First-principles data

LiScPtSn in F-43m, #216 / DFT-PBEsol / heat of formation: -0.96 eV/atom
Ni6In2N in Fm-3m, #225 / SOGGA / heat of formation: -0.20 eV/atom
CsKSe in F-43m, #216 / PET-OMat-S+D3(BJ) (machine-learned potential) / heat of formation: -1.08 eV/atom
magnesium sulfide (MgS) in P4_2/mnm, #136 / SCAN+rVV10 / heat of formation: -1.67 eV/atom; vs expt.: MgS (niningerite, Fm-3m): formation enthalpy -348 kJ/mol (298.15 K)
Al3BN3Sb in P3m1, #156 / MACE-MPA-0 (machine-learned potential) / heat of formation: -0.63 eV/atom
WPt3In2 in P4/mmm, #123 / SCAN+rVV10 / heat of formation: -0.33 eV/atom
Ga3AlSb2As2 in Pm, #6 / DFT-r2SCAN / heat of formation: -0.34 eV/atom
Cu2GaAsSe4 in I-42m, #121 / mBEEF / heat of formation: -0.21 eV/atom
HfZrCGe in P-6m2 / TM / heat of formation: -0.95 eV/atom
ordered Mg0.5Hg0.5Se in Pmn2_1, #31 / DFT-HSE06 / heat of formation: -0.86 eV/atom
AlZrIn6 in P4/mmm / DFT (LDA) / heat of formation: -0.08 eV/atom
ScTiCo4 in F-43m / optB88-vdW / heat of formation: -0.37 eV/atom
Ga3AlBSb5 in Imm2 / DFT-PBEsol / heat of formation: 0.08 eV/atom
Au2TeS3 in Cc / DFT-PBEsol / heat of formation: 0.05 eV/atom
SrAl2Te4 in Cccm, #66 / DFT-PBEsol / heat of formation: -0.82 eV/atom
CdMg2Zn2STe4 in Cm, #8 / AM05 (remark: doubtful: it includes the strain energy of another functional's geometry) / heat of formation: -0.61 eV/atom
AgGa3As2S2 in P-4m2, #115 / DFT-HSE06 / heat of formation: -0.52 eV/atom
SrGa2Se2Te2 in Cccm, #66 / PET-OMAD-S (machine-learned potential) / heat of formation: -0.87 eV/atom
ScZrLiZn in P4mm / r2SCAN+D3(BJ) / heat of formation: -0.04 eV/atom
HfPdCuSn in F-43m, #216 / RPA@r2SCAN / heat of formation: -0.47 eV/atom
FrLuSe2 in R-3m, #166 / r2SCAN+D3(BJ)-ATM / heat of formation: -1.93 eV/atom
Na2CdSnTe4 in I-4, #82 / rVV10 / heat of formation: -0.48 eV/atom
Hf3TaO in Pm-3m, #221 / WC / heat of formation: -1.05 eV/atom
Fe2NiTe3 in R-3c, #167 / DFT-PBEsol / heat of formation: -0.06 eV/atom
PrNiC2 in Amm2, #38 / DFT-PBEsol / heat of formation: -0.30 eV/atom
Ta2SiGe in Cmmm / DFT (LDA) / heat of formation: -0.20 eV/atom
Pb6SiO8 in F-43m / MACE-MPA-0 (machine-learned potential) / heat of formation: -1.62 eV/atom
scandium(III) telluride (Sc2Te3) in R-3c, #167 / optB86b-vdW / heat of formation: -1.22 eV/atom
HgAl2Se2 in R-3m, #166 / DFT-PBEsol (remark: doubtful: it relaxed to a cell whose proportions differ from the given one's by over 8%) / heat of formation: -0.48 eV/atom
Ta2VPd9 in P-3m1, #164 / SevenNet-0 (machine-learned potential) / heat of formation: -0.41 eV/atom
Ta3NbAs4S4 in Pm, #6 / DFT (LDA) (remark: doubtful: it includes the strain energy of another functional's geometry) / heat of formation: -0.69 eV/atom
ordered Mo0.5W0.5Pt5 in C2/m, #12 / DFT-r2SCAN / heat of formation: -0.21 eV/atom